We ran WC on cubic Co1 W1 [Pm-3m, #221] and found that its density of states within about 0.4 eV of the Fermi level is 1.440 states/eV per atom and its largest spin moment on one atom is 1.081 μB. When PtSnV2Se8 [P3m1] (-1% biaxial strain in the (0001) plane) is calculated with rev-vdW-DF2, the density of states within about 0.4 eV of the Fermi level is 0.499 states/eV per atom, the spin polarisation near the Fermi level is 62.96 %, the largest spin moment on one atom is 1.287 μB, the energy relative to the unstrained cell is 1.679 meV/atom and the mean in-plane stress, positive in tension is -1.274 GPa. When monoclinic Ga1 Mg10 Tl1 [C2, #5] (ε_biax = -3% in the (001) plane) is calculated with PBE, the density of states within about 0.4 eV of the Fermi level is 0.391 states/eV per atom and the mean in-plane stress, positive in tension is -1.580 GPa. We ran revPBE on orthorhombic Hf1 O8 Ti1 W2 [Cmm2, #35] (ε_biax = +0.75% in the (001) plane) and found that its density of states within about 0.4 eV of the Fermi level is 0.438 states/eV per atom, its energy relative to the unstrained cell is 1.154 meV/atom and its mean in-plane stress, positive in tension is 2.389 GPa. We ran r2SCAN on Co3Ni3P2As4 [Cm] (+1.6% biaxial strain in the (010) plane, other dimensions held) and found that its density of states within about 0.4 eV of the Fermi level is 0.443 states/eV per atom. We ran PBE on monoclinic Ir1 O8 Ta3 [P2/m, #10] (remark: doubtful) and found that its density of states within about 0.4 eV of the Fermi level is 0.328 states/eV per atom. When orthorhombic C1 Ti1 W1 [Pna21, #33] (ε_biax = -0.75% in the (001) plane) is calculated with PBE, the density of states within about 0.4 eV of the Fermi level is 0.446 states/eV per atom, the energy relative to the unstrained cell is 2.192 meV/atom and the mean in-plane stress, positive in tension is -3.686 GPa. When hexagonal Mo2 Se8 Ta1 W1 [P-6m2, #187] is calculated with GFN1-xTB (tight binding), the density of states within about 0.4 eV of the Fermi level is 0.280 states/eV per atom. We ran PBE+D3(BJ) on hexagonal Mo2 Nb1 S8 V1 [P-6m2, #187] and found that its density of states within about 0.4 eV of the Fermi level is 0.318 states/eV per atom, its spin polarisation near the Fermi level is -14.63 % and its largest spin moment on one atom is 0.761 μB. We ran PBEsol on trigonal Al1 B4 In1 N6 [P3m1, #156] and found that its density of states within about 0.4 eV of the Fermi level is 0.078 states/eV per atom. When trigonal Ca1 Cd1 Pd5 Zn5 [P3m1, #156] is calculated with PBEsol, the density of states within about 0.4 eV of the Fermi level is 0.432 states/eV per atom. When monoclinic Hf1 Nb1 O8 Si2 [P2, #3] is calculated with r2SCAN (remark: doubtful), the density of states within about 0.4 eV of the Fermi level is 0.310 states/eV per atom. When monoclinic C2 Ge4 Pb1 Si5 [Pm, #6] is calculated with optB88-vdW (remark: doubtful: it relaxed to a cell whose proportions differ from the given one's by over 8%), the density of states within about 0.4 eV of the Fermi level is 0.215 states/eV per atom. When yavapaiite-type BaMoP2O8 (under uniaxial strain of +1% in the [001] direction) is calculated with PBEsol (remark: doubtful), the density of states within about 0.4 eV of the Fermi level is 0.245 states/eV per atom and the spin polarisation near the Fermi level is 99.31 %. We ran SCAN on monoclinic Mn1 Rh1 S4 [P21/c, #14] (remark: doubtful) and found that its density of states within about 0.4 eV of the Fermi level is 0.103 states/eV per atom. We ran PBE on orthorhombic Fe1 Nb1 S4 [Cmmm, #65] and found that its density of states within about 0.4 eV of the Fermi level is 0.681 states/eV per atom and its largest spin moment on one atom is 1.206 μB. When orthorhombic B2 Fe3 Ni1 [Cmcm, #63] (ε_biax = -1% in the (001) plane) is calculated with PBEsol, the density of states within about 0.4 eV of the Fermi level is 0.835 states/eV per atom, the spin polarisation near the Fermi level is -19.26 %, the largest spin moment on one atom is 1.769 μB, the energy relative to the unstrained cell is 2.873 meV/atom and the mean in-plane stress, positive in tension is -5.136 GPa. When rhombohedral C5 Ti8 [R-3m, #166] (at 8 gigapascals) is calculated with PBEsol, the density of states within about 0.4 eV of the Fermi level is 0.487 states/eV per atom. When rhombohedral Ni5 Pd1 [R32, #155] (NSP calculation) is calculated with PBEsol (remark: doubtful: the average over energy may be far from the value at the Fermi level itself, and can even change the other way), the density of states within about 0.4 eV of the Fermi level is 2.249 states/eV per atom. We ran vdW-DF-cx on Hf2Zr3Ti3N8 [P2/m] (-1.5% biaxial strain in the (001) plane) and found that its density of states within about 0.4 eV of the Fermi level is 0.344 states/eV per atom, its energy relative to the unstrained cell is 10.43 meV/atom and its mean in-plane stress, positive in tension is -10.72 GPa. When ZrTi5N6 [C2/m] (+2.4% uniaxial strain along [100], other dimensions held) is calculated with revTPSS, the density of states within about 0.4 eV of the Fermi level is 0.420 states/eV per atom. When rhombohedral Al4 Nb3 Ru8 Ti1 [R-3m, #166] (+2.4% equibiaxial strain in (0001), other strain components zero) is calculated with PBEsol, the density of states within about 0.4 eV of the Fermi level is 0.282 states/eV per atom, the energy relative to the unstrained cell is 25.88 meV/atom and the mean in-plane stress, positive in tension is 11.97 GPa. When tetragonal Ba2 Cu3 Lu1 O6 [P4/mmm, #123] is calculated with r2SCAN (remark: doubtful: the average over energy may be far from the value at the Fermi level itself, and can even change the other way), the density of states within about 0.4 eV of the Fermi level is 0.360 states/eV per atom. We ran PBE on hexagonal Hf1 N3 Ti1 Zr1 [P-6m2, #187] (ε_biax = -0.5% in the (0001) plane) and found that its density of states within about 0.4 eV of the Fermi level is 0.308 states/eV per atom, its energy relative to the unstrained cell is 1.151 meV/atom and its mean in-plane stress, positive in tension is -3.041 GPa.